Calculated properties

formula  case  theory  remark  result
amorphous Al2O3 with 7.2×10¹⁴ OH/cm²  reaction MoCl5 → MoCl5* (between the inhibitors) at a full inhibitor layer of bis(dimethylamino)dimethylsilane (bound by SiMe2(NMe2)2 + H* → SiC4H12N* + C2H7N; 1.8 per nm²), 1.11 nm² cell, gas at 10 Pa  transition-state theory on r2SCAN+rVV10  not checked against measurements; from a constrained structure, not a true saddle; one patch of a glass that a learned potential made; the slab has a lower form; the top may be a constrained point on the way into the layer; with estimated vibrations  E_a(from adsorbed state, 400 °C) in the Arrhenius rate law 0.20 eV; log10 of the backward rate constant (s⁻¹) at 400 °C 2.3; lg(r_f / s⁻¹) per site, reverse reaction excluded, T = 400 °C 2.2
pristine W(110)  reaction [C4H9S]* + Ta(NMe2)5 → NMe2* + [C4H9S]Ta(NMe2)4 (Ta(NMe2)5 = pentakis(dimethylamido)tantalum) at a full inhibitor layer of butanethiol (bound by BuSH → C4H9S* + ½ H2; 6.1 per nm²), 1.48 nm² cell, gas at 10 Pa  transition-state theory on r2SCAN+rVV10  not checked against measurements; a surface atom is drawn up, over an unknown barrier; an inhibitor lifts off the surface, over an unknown barrier; from a constrained structure, not a true saddle; with estimated vibrations  E_a(from adsorbed state, 250 °C) in the Arrhenius rate law 9.96 eV; log₁₀ of the Arrhenius prefactor for the surface reaction starting from the adsorbed state, in s⁻¹, at 250 °C 9.6; common logarithm of the forward reaction rate coefficient (per second, from the adsorbed state) at 250 °C -86.3; base-10 logarithm of the reactive sticking coefficient, 250 °C -101.8
F-terminated amorphous HfO2 (6.7 F nm⁻²)  reaction Mo(CO)6 → Mo(CO)5* + CO, 1.19 nm² cell, gas at 10 Pa  transition-state theory on rev-vdW-DF2//r2SCAN+rVV10  this method missed its lab check on sticking probabilities; includes a rearrangement of the surface; one patch of a glass that a learned potential made; the slab has a lower form  E_a(from adsorbed state, 250 °C) in the Arrhenius rate law 1.42 eV; common logarithm of the forward reaction rate coefficient (per second, from the adsorbed state) at 250 °C -0.8
F/NH-terminated amorphous Si3N4 (4.3 F nm⁻², 4.3 NH nm⁻²)  reaction N-H* + Hf(MeCp)2Me(OMe) → N-Hf(MeCp)2Me* + MeOH (Hf(MeCp)2Me(OMe) = methoxo(methyl)bis(methylcyclopentadienyl)hafnium), 1.16 nm² cell, gas at 10 Pa  transition-state theory on rev-vdW-DF2//r2SCAN+rVV10  this method missed its lab check on sticking probabilities; its edge-sharing tetrahedra may be unusually reactive; one patch of a glass that a learned potential made; the slab has a lower form; with estimated vibrations  E_a(from adsorbed state, 250 °C) in the Arrhenius rate law 1.12 eV; common logarithm of the forward reaction rate coefficient (per second, from the adsorbed state) at 250 °C 0.6; log10 of the backward rate constant (s⁻¹) at 250 °C 6.4; base-10 logarithm of the reactive sticking coefficient, 250 °C -10.8
Cu(100) + ½ ML Cl (4-fold hollow, c(2×2))  reaction Ru(tmm)(CO)3 → Ru(tmm)(CO)2* + CO* (and then CO leaves to the gas; Ru(tmm)(CO)3 = tricarbonyl(trimethylenemethane)ruthenium), 1.01 nm² cell, gas at 10 Pa  transition-state theory on optB88-vdW//r2SCAN+rVV10  r2SCAN+rVV10 missed its lab check on sticking probabilities; a higher saddle may lie on the way  E_a(from adsorbed state, 250 °C) in the Arrhenius rate law 1.78 eV; common logarithm of the forward reaction rate coefficient (per second, from the adsorbed state) at 250 °C -4.0; log10 of the backward rate constant (s⁻¹) at 250 °C 6.1; base-10 logarithm of the reactive sticking coefficient, 250 °C -16.6
amorphous TiO2 with 4.1×10¹⁴ OH/cm²  reaction Ru(acac)2(CO)2 → Ru(acac)2(CO)* + CO (Ru(acac)2(CO)2 = bis(acetylacetonato)dicarbonylruthenium), 1.46 nm² cell, gas at 10 Pa  transition-state theory on r2SCAN+rVV10  this method missed its lab check on sticking probabilities; a lower, reacted state exists; one patch of a glass that a learned potential made; with estimated vibrations  E_a(from adsorbed state, 250 °C) in the Arrhenius rate law 1.54 eV; log₁₀ of the Arrhenius prefactor for the surface reaction starting from the adsorbed state, in s⁻¹, at 250 °C 13.3; common logarithm of the forward reaction rate coefficient (per second, from the adsorbed state) at 250 °C -1.5; log10 of the backward rate constant (s⁻¹) at 250 °C 5.3; base-10 logarithm of the reactive sticking coefficient, 250 °C -10.3
methylated a-SiO2 slab modeling SiOCH, bearing 2.8 Si-CH3 groups and 1.4 OH groups per nm²  reaction C4H7O2* + H2 → nPrCOOH + H* at a full inhibitor layer of butanoic acid (bound by nPrCOOH + OH* → C4H7O2* + H2O; 0.7 per nm²), 1.45 nm² cell, gas at 10 Pa  transition-state theory on r2SCAN+rVV10  this method missed its lab check on layers' densities and losses; one patch of a glass that a learned potential made; the slab may have a lower form  E_a(from adsorbed state, 250 °C) in the Arrhenius rate law 1.51 eV; log₁₀ of the Arrhenius prefactor for the surface reaction starting from the adsorbed state, in s⁻¹, at 250 °C 9.5; common logarithm of the forward reaction rate coefficient (per second, from the adsorbed state) at 250 °C -5.1; log10 of the backward rate constant (s⁻¹) at 250 °C 5.2; Arrhenius activation energy of the gaseous product's desorption step, 250 °C 0.49 eV; lg(A/s⁻¹), desorption of the gaseous product, T = 250 °C 16.7
Ru(0001) with a (2×2) overlayer of 0.25 ML O in hcp hollow sites  reaction Ru(EtCp)2 → C14H17Ru* + H* (by C-H scission, on the surface's metal atoms; Ru(EtCp)2 = bis(ethylcyclopentadienyl)ruthenium) at a full inhibitor layer of aniline (bound by aniline → C6H6N* + ½ H2; 4.0 per nm²), less one molecule per cell,, 1.76 nm² cell, gas at 10 Pa  transition-state theory on optB88-vdW//r2SCAN+rVV10  not checked against measurements; with estimated vibrations  E_a(from adsorbed state, 250 °C) in the Arrhenius rate law 1.07 eV; common logarithm of the forward reaction rate coefficient (per second, from the adsorbed state) at 250 °C 3.7; log10 of the backward rate constant (s⁻¹) at 250 °C 12.3; base-10 logarithm of the reactive sticking coefficient, 250 °C -5.3
pristine (100) surface of TiN  reaction [C4H7O2]* + Ru(EtCp)2 → EtCp* + [C4H7O2]Ru(EtCp)* (Ru(EtCp)2 = bis(ethylcyclopentadienyl)ruthenium) at a full inhibitor layer of butanoic acid (bound by nPrCOOH → C4H7O2* + ½ H2; 5.6 per nm²), less one molecule per cell,, 1.78 nm² cell, gas at 10 Pa  transition-state theory on rev-vdW-DF2//r2SCAN+rVV10  not checked against measurements; a lower path may exist; from a constrained structure, not a true saddle; with estimated vibrations  E_a(from adsorbed state, 250 °C) in the Arrhenius rate law 5.85 eV; common logarithm of the forward reaction rate coefficient (per second, from the adsorbed state) at 250 °C -42.8; base-10 logarithm of the reactive sticking coefficient, 250 °C -56.1
(110)-oriented silicon terminated with one hydrogen per topmost surface atom  reaction Si-H* + GeCl4 → Si-Cl* + GeHCl3, 1.25 nm² cell, gas at 10 Pa  transition-state theory on rev-vdW-DF2//r2SCAN+rVV10  this method missed its lab check on sticking probabilities  E_a(from adsorbed state, 250 °C) in the Arrhenius rate law 1.59 eV; common logarithm of the forward reaction rate coefficient (per second, from the adsorbed state) at 250 °C -3.2; log10 of the backward rate constant (s⁻¹) at 250 °C -7.5; base-10 logarithm of the reactive sticking coefficient, 250 °C -17.1
pristine Ir(111)  reaction MoCl5 → MoCl4* + Cl* at a full inhibitor layer of aniline (bound by aniline → aniline*; 1.3 per nm²), less one molecule per cell,, 1.59 nm² cell, gas at 10 Pa  transition-state theory on r2SCAN+rVV10  not checked against measurements; with estimated vibrations  E_a(from adsorbed state, 400 °C) in the Arrhenius rate law 0.37 eV; log₁₀ of the Arrhenius prefactor for the surface reaction starting from the adsorbed state, in s⁻¹, at 400 °C 13.2; common logarithm of the forward reaction rate coefficient (per second, from the adsorbed state) at 400 °C 10.4; log10 of the backward rate constant (s⁻¹) at 400 °C 10.1; lg(r_f / s⁻¹) per site, reverse reaction excluded, T = 400 °C 4.1
bare TaN(100), cubic phase, distorted  reaction Ru(EtCp)(NC4H4) → Ru(EtCp)* + NC4H4* (Ru(EtCp)(NC4H4) = (ethylcyclopentadienyl)(pyrrolyl)ruthenium), 1.54 nm² cell, gas at 10 Pa  transition-state theory on optB88-vdW//r2SCAN+rVV10  r2SCAN+rVV10 missed its lab check on sticking probabilities; a higher saddle may lie on the way; a structure isn't fully relaxed; its electronic state is in doubt; the adsorbed molecule has a nearly broken bond; the ideal slab's distortion is peculiar to this cell  E_a(from adsorbed state, 250 °C) in the Arrhenius rate law 0.38 eV; common logarithm of the forward reaction rate coefficient (per second, from the adsorbed state) at 250 °C 9.2; lg(r_f / s⁻¹) per site, reverse reaction excluded, T = 250 °C 4.2
disordered RuO2 layer on Ru(0001), with 3.8 OH per nm² (a model of ruthenium's native oxide)  reaction O-H* + HfCl4 → O-HfCl3* + HCl at a full inhibitor layer of butanethiol (bound by BuSH + OH* → C4H9S* + H2O; 3.8 per nm²), less one molecule per cell,, 1.57 nm² cell, gas at 10 Pa  transition-state theory on rev-vdW-DF2//r2SCAN+rVV10  not checked against measurements; its electronic state is in doubt; one patch of a glass that a learned potential made; the reference layer relaxed to a lower form; with estimated vibrations  E_a(from adsorbed state, 250 °C) in the Arrhenius rate law 0.94 eV; common logarithm of the forward reaction rate coefficient (per second, from the adsorbed state) at 250 °C 4.0; log10 of the backward rate constant (s⁻¹) at 250 °C 10.5; base-10 logarithm of the reactive sticking coefficient, 250 °C -2.0
wurtzite CoO(0001) with 5.7 bridging OH per nm² (a model of cobalt's native oxide), carrying the product of MoO2Cl2 → MoO2Cl* + Cl*  reaction MoO2Cl* + H2 → MoHO2* + HCl, 1.40 nm² cell, gas at 10 Pa  transition-state theory on rev-vdW-DF2//r2SCAN+rVV10  not checked against measurements; this method nearly closes the oxide's gap  E_a(from adsorbed state, 250 °C) in the Arrhenius rate law 1.22 eV; common logarithm of the forward reaction rate coefficient (per second, from the adsorbed state) at 250 °C -1.6; log10 of the backward rate constant (s⁻¹) at 250 °C 11.0; base-10 logarithm of the reactive sticking coefficient, 250 °C -14.7
bare Rh(111)  reaction Hf(NMe2)4 → C8H23HfN4* + H* (by C-H scission; Hf(NMe2)4 = tetrakis(dimethylamido)hafnium), 0.99 nm² cell, gas at 10 Pa  transition-state theory on optB88-vdW//r2SCAN+rVV10  r2SCAN+rVV10 missed its lab check on sticking probabilities; crowded by its periodic images; its electronic state is in doubt; r2SCAN+rVV10's magnetism here may be an artefact  E_a(from adsorbed state, 250 °C) in the Arrhenius rate law 0.42 eV; common logarithm of the forward reaction rate coefficient (per second, from the adsorbed state) at 250 °C 8.9; log10 of the backward rate constant (s⁻¹) at 250 °C 5.9; base-10 logarithm of the reactive sticking coefficient, 250 °C 0.0
bare Pnma-NiSi(010) (b < a, c)  reaction Ru(tmm)(CO)3 → Ru(tmm)(CO)2* + CO* (Ru(tmm)(CO)3 = tricarbonyl(trimethylenemethane)ruthenium) at a full inhibitor layer of butanethiol (bound by BuSH → C4H9S* + H*; 4.4 per nm²), less one molecule per cell,, 1.13 nm² cell, gas at 10 Pa  transition-state theory on rev-vdW-DF2//r2SCAN+rVV10  not checked against measurements; the reference layer relaxed to a lower form; the slab has a lower form; with estimated vibrations  E_a(from adsorbed state, 250 °C) in the Arrhenius rate law 2.31 eV; common logarithm of the forward reaction rate coefficient (per second, from the adsorbed state) at 250 °C -11.3; log10 of the backward rate constant (s⁻¹) at 250 °C -1.2; lg(r_f / s⁻¹) per site, reverse reaction excluded, T = 250 °C -23.9